{"formula": "tetragonal SrTiO3", "sg": "I4/mcm", "case": "Ru on Ti's site, charge 0, spin 1, about C1 symmetry, nucleus: Ti with 6 O at 1.87 to 2.04 Å, 3.92 Å from the atom with the most spin", "xc": "DD-PBE0 on HSE06 geometries", "remark": "not checked against measurements; some of the distortion may be the host's own", "⁴⁷Ti QCC [MHz]": 11.4}
{"formula": "clean (0001) surface of ruthenium", "case": "O atom (bonded to N, and to Ru of the surface) of intact adsorbed Co(CO)3(NO), coverage 0.99 per nm²", "xc": "PBEsol ΔSCF on r2SCAN+rVV10 geometries", "remark": "its lab check passed, but had no case like this; partly dissociated, with a bond stretched by over 18%", "binding energy of the O 1s photoemission line (zero at the Fermi level, calibrated using one measured line) [eV]": 530.81}
{"formula": "wurtzite GaN", "sg": "P63mc", "case": "B on Ga's site, charge +1, C3v symmetry, local vibrational mode: the 6th highest of 6, 2-fold degenerate, in a phonon gap", "xc": "DFT (r2SCAN)", "remark": "its lab check passed, but had no case like this", "harmonic frequency [cm-1]": 411, "ω_harm (defect B: ¹¹B → ¹⁰B) [cm-1]": 415}
{"formula": "Pb2ZrTiO6", "sg": "R3m", "case": "Rh on Ti's site", "xc": "r2SCAN with HSE06 band edges", "remark": "less sure for a partly filled d or f shell; the host's gap is unsure", "E(2+/1+) - E_VBM [eV]": 0.64, "E_CBM - E(2+/1+) [eV]": 3.24, "E(1+/0) - E_VBM [eV]": 0.94, "donor ionization energy (1+/0) [eV]": 2.94, "acceptor ionization energy (0/1-) [eV]": 1.25, "E_CBM - E(0/1-) [eV]": 2.62}
{"formula": "the reaction AlH(CH3)2* → AlH(CH3)* + CH3* on Al-terminated RuAl(100) precovered with 2.5 Me-amd per nm²", "case": "1.61 nm² cell, Me-amd: N,N'-dimethylacetamidinate", "xc": "rev-vdW-DF2", "Al-C bond length in the transition state (breaking bond) [angstrom]": 3.59, "magnitude of the imaginary frequency at the transition state in the rigid-slab approximation [cm-1]": 212, "net Bader charge of the adsorbate at the transition state [e]": -0.59, "zero-point energy contribution to the forward activation barrier [eV]": -0.06}
{"formula": "gas-phase silylation Ru(CH2CHCH2)2(1,5-C8H12) + SiH4 → Ru(CH2CHCH2)(SiH3)(1,5-C8H12) + CH3CHCH2", "case": "cod: 1,5-cyclooctadiene", "xc": "r2SCAN-D4//ωB97X-D3(BJ)", "remark": "not checked against measurements", "reaction enthalpy ΔH_r (298 K) [kJ/mol]": 15.9}
{"formula": "monoclinic ZrO2", "sg": "No. 14", "case": "F_{O}–Sr_{Zr} pair, charge 0, spin 1/2, on the O site with 3 Zr at a mean 2.09 Å, about C1 symmetry, nucleus: Zr with 7 O at 1.99 to 2.37 Å, 2.12 Å from the atom with the most spin", "xc": "r2SCAN on HSE06 geometries", "remark": "this charge is never the stable one; the isotropic part lacks core polarization; in a test radical the isotropic part was over 25% off the all-electron value", "Zr-91 spin-dipolar hyperfine constant A_dip (A∥ = A_iso + 2A_dip) [MHz]": -1.22}
{"formula": "Gd substituting for Hf at the 180° domain wall on (110) in ferroelectric orthorhombic (Pca2_1) HfO2", "case": "with the tetragonal pattern reversed and the polar layers in register, charge -1, defect at (0, 0, 0) of the non-polar parent's cell, one defect per 73 Å² of wall", "xc": "r2SCAN+rVV10", "remark": "not checked against measurements; uncorrected for its images' field, which can attract the wall", "binding energy between defect and domain wall, E_b > 0 for attraction [eV]": 0.057, "defect energy offset between the two domains, magnitude [eV]": 0.001}
{"formula": "c-In2O3", "case": "Mo_{In}–N_{O} pair, in its lowest form at each charge", "xc": "DFT (r2SCAN)", "remark": "its two charges lie on unlike sites or axes; one charge would lose its carrier to a band; not checked against measurements", "E(2+/1+) - E_VBM [eV]": 1.67, "pressure coefficient of the (+2/+1) charge transition level with respect to the valence band edge [meV/GPa]": -14, "linear pressure coefficient of E_CBM − ε(+2/+1) [meV/GPa]": 47}
{"formula": "amorphous GeSe2 network", "case": "one N2 molecule, at one cell's bottleneck, centred 2.51 Å from the nearest atom of the undisturbed glass, closest contact N to Se 3.03 Å", "xc": "r2SCAN+rVV10", "remark": "a learned potential made the glass; the top is approximate, as no saddle converged", "hop length [angstrom]": 6.9, "maximum host-atom displacement between the endpoints of the migration step [angstrom]": 0.4, "hopping barrier for that one jump from its shallower minimum, using coarser settings [eV]": 0.66, "single-hop migration barrier from the deeper site (coarser settings) [eV]": 0.76}
{"formula": "the aqueous cleavage of the Si-C bond of SiF3-CH2Cl (a cluster model of a low-k film, as made or after a plasma) by OH⁻", "case": "3 further explicit waters, etchant at 1 mol/L, associative path", "xc": "DLPNO-CCSD(T)/CBS//B3LYP-D4 plus ωB97M-V/SMD solvation", "remark": "this method missed its lab check", "ΔG_RC relative to isolated reactants (T = 25 °C) [kJ/mol]": 33.5, "relative free energy ΔG of the adduct IM1 at 25 °C (separated reactants taken as zero) [kJ/mol]": -67.0, "ΔG(separated reactants → transition state 2) for forming the Si–O bond at 25 °C [kJ/mol]": -33.2, "G(INT2, adduct) − G(separated reactants) at 25 °C [kJ/mol]": -35.4, "Gibbs energy of the third transition state relative to the separated reactants (Si-C breaking and H transfer, 25 °C) [kJ/mol]": 67.5, "G_rel of the product complex (25 °C, reference: infinitely separated reactants) [kJ/mol]": -173.1}
{"formula": "clean c-TaN(100) with a distorted structure", "case": "C atom (bonded to 3 H and C; one of 3 alike) of intact adsorbed dicobalt hexacarbonyl tert-butylacetylene, coverage 0.65 per nm²", "xc": "r2SCAN on r2SCAN+rVV10 geometries", "remark": "the thin slab distorts; the surface is metastable, as it has a lower form; a lower magnetic state wasn't used; partly dissociated, with a bond stretched by over 18%", "ground-state QTAIM charge of C [e]": -0.05, "range (max − min) of C 1s shifts over like atoms in the initial-state approximation [eV]": 0.27}